DFT results

Ba2YHfO6 in Fm-3m, cubic, Mo_Hf center, 1 in 4 / r2SCAN+rVV10 (remark: doubtful: the cells may be in different spin or electronic states, so their differences needn't come from the stated change) / substitution energy -0.3 eV
K2SiAs2 in Ibam, orthorhombic, Ga_Si center, 1 in 10 / DFT (PBEsol) / substitution energy 0.3 eV
Pd2Sn in Pnma, orthorhombic, Ti_Sn center, 1 in 8 / PET-MAD-S 1.6 (machine-learned potential) / substitution energy -0.4 eV
BaTi2Nb2O6 in Cmmm, orthorhombic, F_O center (6-fold site), 1 in 18 / SOGGA11 (remark: doubtful: it includes the strain energy of another functional's geometry) / substitution energy -0.4 eV
KNaCdSnS4 in I-4, Au substituting for Cd, 1 in 4 / DFT (PBEsol) / substitution energy 1.6 eV
CaCuSb in P6_3/mmc, hexagonal, Sr_Ca center, 1 in 8 / PET-MAD-S 1.6 (machine-learned potential) / substitution energy -0.1 eV
CsSiTe3 in Cc, monoclinic, P_Si center (site 1 of 2), 1 in 8 / hybrid DFT (HSE06) (remark: doubtful: it includes the strain energy of another functional's geometry) / substitution energy 1.5 eV
famatinite Cu3SbS4 in I-42m, Na substituting for Cu (site 1 of 2), 1 in 12 / hybrid DFT (HSE06) (remark: doubtful: it includes the strain energy of another functional's geometry) / substitution energy -1.0 eV